Computed values

Calculations on Ta3NbN4O4 (#8) with GLLB-SC (remark: doubtful) yield a hole mass (harmonic mean over directions) of 1.462 m_e.

With DFT-LDA, we obtain for hydrophilite (calcium chloride) a hole mass (harmonic mean over directions) of 1.043 m_e.

Calculations on KSn2Cl5 (#140) with DFT (PBE) yield a hole mass (harmonic mean over directions) of 1.691 m_e.

With DFT (PBEsol), we obtain for TiSiO4 (titanium orthosilicate) (#216) (keeping the GeSiO4 lattice) (remark: doubtful) a hole mass (harmonic mean over directions) of 1.585 m_e.

With DFT (PBEsol), we obtain for alpha-silicon nitride (-0.5% (11-20) biaxial strain) (remark: doubtful) a hole mass (harmonic mean over directions) of 1.364 m_e.

With GLLB-SC, we obtain for GaPSe4 (I-4) (-2.4% biaxial strain in the (001) plane) a hole mass (harmonic mean over directions) of 0.738 m_e.

Calculations on AgAu3O2 (#166) (-0.75% (0001) biaxial strain) with DFT (PBEsol) yield a hole mass (harmonic mean over directions) of 0.291 m_e, an energy relative to the unstrained cell of 0.378 meV/atom and a mean in-plane stress, positive in tension of -0.518 GPa.

Calculations on CdPtH6 (#148) (at 1.5 GPa) with DFT-LDA (remark: doubtful) yield a hole mass (harmonic mean over directions) of 0.358 m_e.